Simulation summary

Calculations on LaRh (Cmcm, #63) with DFT (r2SCAN) yield a density-of-states ratio g(EF)/⟨g(E)⟩ (average taken on the emptier side) of 0.56 and an average density of states on the emptier side of 0.61 per eV per atom.